Simulation summary

Task: estimate the DFT (PBEsol) result for rhombohedral ZnCu2IrSc4 [R-3m].
Answer: formation energy from the elements -0.51 eV per atom

Q: What does rev-vdW-DF2 give for WSn4S8Se2 [P3m1]?
A: The formation energy from the elements is -0.44 eV per atom.

Task: estimate the DFT (PBEsol) result for triclinic PbZnCu4 [P-1].
Answer: formation energy from the elements 0.11 eV per atom

Q: What does DFT (PBEsol) give for tetragonal Ag5Ti2 [I4/mmm]?
A: The formation energy from the elements is -0.04 eV per atom.

Q: What does DFT-LDA give for tetragonal AlPdFe2C [P4/mmm] (remark: doubtful)?
A: The formation energy from the elements is -0.16 eV per atom.

Q: What does MACE-MPA-0 (machine-learned potential) give for orthorhombic AgCoBa2N2 [Pmmm]?
A: The formation energy from the elements is -0.26 eV per atom.

Task: estimate the DFT-LDA result for trigonal GeBi2Sb2Te7 [P-3m1] (remark: doubtful: it includes the strain energy of another functional's geometry).
Answer: formation energy from the elements -0.13 eV per atom

Task: estimate the DFT (PBEsol) result for trigonal NiPt2Mo3Si3 [P3m1].
Answer: formation energy from the elements 0.03 eV per atom

Q: What does r2SCAN+D3(BJ) give for C7H3F2N [P21/m]?
A: The formation energy from the elements is -0.28 eV per atom.

Q: What does N12 give for MgPb3Se3Te [Pmm2]?
A: The formation energy from the elements is -0.50 eV per atom.

Q: What does PBEsol+D3(BJ) give for trigonal ZnHg2SeTe2 [P3m1]?
A: The formation energy from the elements is -0.16 eV per atom.

Q: What does WC give for tetragonal GaFe5V4 [P4/mmm]?
A: The formation energy from the elements is -0.22 eV per atom.